{"compound": "Ba7LaBi2Se4", "space_group": "P1", "system": "middle pair", "method": "PET-OMAD-S (machine-learned potential)", "pair binding energy (negative = bound) [eV]": -0.263}
{"compound": "YTa2N4", "space_group": "Cmcm", "system": "C(i)^{×} defect, 42-atom cell", "method": "r2SCAN+SOC", "density of states N(E) averaged over approximately E_F ± 0.4 eV [states/eV per atom]": 0.023}
{"compound": "CoPtZn2", "space_group": "Fm-3m", "method": "DFT (PBEsol)", "density of states N(E) averaged over approximately E_F ± 0.2 eV [states/eV per atom]": 0.489, "Fermi velocity averaged over the Fermi surface [10⁵ m/s]": 4.364, "Voigt–Reuss–Hill shear modulus [GPa]": 64.09, "Young's modulus E in the Hill approximation [GPa]": 173.2, "elastic constant C11 [GPa]": 233.0, "elastic constant C12 [GPa]": 175.4}
{"compound": "MnCo2Al", "space_group": "Fm-3m", "system": "Ni(Co) defect, 6.25% Ni", "method": "MGGAC", "density of states N(E) averaged over approximately E_F ± 0.4 eV [states/eV per atom]": 0.620, "spin polarization near E_F [%]": 25.97, "total spin moment per cell [μ_B]": 33.77, "highest spin magnetic moment among all atomic sites [μ_B]": 3.097}
{"compound": "BaCo2F6", "space_group": "P-31m", "method": "r2SCAN+rVV10", "highest spin magnetic moment among all atomic sites [μ_B]": 2.705}
{"compound": "CuCd2AlS4", "space_group": "I-4", "method": "DFT (r2SCAN)", "hole conductivity effective mass (directional harmonic mean) [m_0]": 0.629, "Voigt–Reuss–Hill shear modulus [GPa]": 25.18, "Young's modulus E in the Hill approximation [GPa]": 67.69, "elastic constant C11 [GPa]": 95.03, "elastic constant C12 [GPa]": 63.56, "elastic constant C13 [GPa]": 61.88}
{"compound": "TiPtTe4", "space_group": "P-3m1", "system": "V(Ti)^{×} defect, 24-atom cell", "method": "r2SCAN+D3(BJ)", "average displacement of first-nearest-neighbor atoms away from the defect site [Å]": -0.018, "max. displacement of host atoms [Å]": 0.081}
{"compound": "CdZn2Te3", "space_group": "P3m1", "method": "AK13", "calculated width of the largest electronic gap close to E_F [eV]": 1.853, "calculated energy of the lowest unoccupied state relative to the highest occupied state [eV]": 1.853}
{"compound": "Ba2LaRuO6", "space_group": "R-3", "system": "Pb substituting for Ru, 1 in 4", "method": "MGGAC", "remark": "not the ground state", "total spin moment per cell [μ_B]": 8.001, "highest spin magnetic moment among all atomic sites [μ_B]": 2.044}
{"compound": "PbSn3Se4", "space_group": "Cmmm", "system": "V(Pb)^{×} defect, 32-atom cell, from the pure elements", "method": "SevenNet-l3i5 (machine-learned potential)", "ΔE_f [eV]": 0.75}
{"compound": "ZrSi3S8", "space_group": "P-3m1", "method": "r2SCAN+D3(BJ)", "remark": "doubtful: the cell and its end members may not have kept one structure", "SiS2–ZrS2 mixing energy (P-3m1 endmembers as reference) [meV atom⁻¹]": 125.3}
{"compound": "AuBi", "space_group": "P63/mmc", "method": "hybrid DFT (HSE06)", "calculated energy band gap [eV]": 0.00}
{"compound": "ordered Hf0.8Ti0.2Se2", "space_group": "P-3m1", "method": "r2SCAN+D3(BJ)-ATM", "calculated width of the largest electronic gap close to E_F [eV]": 0.310, "calculated energy of the lowest unoccupied state relative to the highest occupied state [eV]": 0.310}
{"compound": "Sc2RuZn4", "space_group": "P4/nmm", "system": "Y substituting for Sc (10-fold site), 1 in 8", "method": "DFT (r2SCAN)", "lattice parameter along the a axis [Å]": 6.761, "length of lattice vector c [Å]": 5.001, "mean dopant-site bond length (CN = 10) [Å]": 2.804, "volumetric strain based on volume per atom [%]": 2.125}
{"compound": "Mg4La2IrRh", "space_group": "Amm2", "method": "vdW-DF-C09", "density of states N(E) averaged over approximately E_F ± 0.4 eV [states/eV per atom]": 0.659}
{"compound": "Cd4Hg2Se5Te", "space_group": "Cm", "system": "V(Cd)^{×} defect (site 4 of 4), 36-atom cell, from the pure elements", "method": "WC", "remark": "doubtful: it includes the strain energy of another functional's geometry", "ΔE_f [eV]": 2.83}
{"compound": "In2AlGa2As4Sb", "space_group": "Cm", "method": "hybrid DFT (HSE06)", "Ga–neighbour distance averaged over the 4 closest atoms [Å]": 2.540, "Al–neighbour distance averaged over the 4 closest atoms [Å]": 2.527}
{"compound": "TiTa2C2", "space_group": "C2/c", "system": "B substituting for C, 1 in 12", "method": "DFT (r2SCAN)", "lattice parameter along the a axis [Å]": 5.361, "cell length b [Å]": 9.385, "length of lattice vector c [Å]": 5.377, "mean dopant-site bond length (CN = 6) [Å]": 2.202, "volumetric strain based on volume per atom [%]": 0.737}
{"compound": "Au2Cu2SnBi", "space_group": "I4mm", "method": "MACE-MPA-0 (machine-learned potential)", "remark": "without LO-TO splitting", "ω_max(Γ) [cm⁻¹]": 162}
{"compound": "Au4Ag3", "space_group": "Immm", "system": "(0 0 1) surface, 10.0 Å film", "method": "hybrid DFT (HSE06)", "remark": "doubtful", "work function φ [eV]": 4.86}
{"compound": "SrNi2Si", "space_group": "Pmmn", "method": "DFT (r2SCAN)", "E_f [eV atom⁻¹]": -0.51}
{"compound": "LaTlI", "system": "I(Tl)^{×} defect in a sheet, 24-atom cell", "method": "optB88-vdW", "remark": "doubtful", "work function φ [eV]": 4.32}
{"compound": "V2Pd", "space_group": "Fmmm", "method": "hybrid DFT (HSE06)", "density of states N(E) averaged over approximately E_F ± 0.4 eV [states/eV per atom]": 1.016}
{"compound": "MgCd6HgTe8", "space_group": "Pm", "system": "Bi(Te) defect (site 7 of 8), 1 in 16", "method": "DFT (PBEsol)", "remark": "doubtful: the moment doesn't fit the electron count, so bands are partly filled on this k-mesh", "total spin moment per cell [μ_B]": 0.556, "highest spin magnetic moment among all atomic sites [μ_B]": 0.135}
{"compound": "Ba2S", "space_group": "P4/nmm", "method": "WC", "density of states N(E) averaged over approximately E_F ± 0.4 eV [states/eV per atom]": 0.646}
{"compound": "K2AcLaS4", "space_group": "P2/m", "system": "V(Ac)^{×} defect, 32-atom cell, from the pure elements", "method": "DFT (PBEsol)", "ΔE_f [eV]": 10.20}
{"compound": "Zr2Pt2GaBi", "space_group": "I-42d", "method": "hybrid DFT (HSE06)", "calculated minimum vertical band gap [eV]": 1.259, "hole conductivity effective mass (directional harmonic mean) [m_0]": 0.441}
{"compound": "YbIn3", "system": "(111) film, about 8 Å thick, with Sn for the outermost In", "method": "DFT (r2SCAN)", "remark": "doubtful", "density of states N(E) averaged over approximately E_F ± 0.2 eV [states/eV per atom]": 1.249}
{"compound": "Nb3Mo3AgAl", "space_group": "R3", "system": "V(Ag)^{×} defect, 32-atom cell", "method": "HSE12", "density of states N(E) averaged over approximately E_F ± 0.4 eV [states/eV per atom]": 0.661}
{"compound": "Zr3Ir", "space_group": "Pm-3n", "method": "DFT (r2SCAN)", "calculated energy band gap [eV]": 0.00, "expt.": "Zr3Ir (I-42m): band gap 0 eV (a metal, no gap)"}
{"compound": "V5MoFe2", "space_group": "I4/mmm", "system": "Cr(Mo) defect, 1 in 4", "method": "DFT (PBEsol)", "density of states N(E) averaged over approximately E_F ± 0.4 eV [states/eV per atom]": 0.800}
{"compound": "Pd3Au3Cu2", "space_group": "Immm", "system": "(1 0 0) surface, 9.8 Å film", "method": "HSE12", "calculated energy band gap [eV]": 0.00}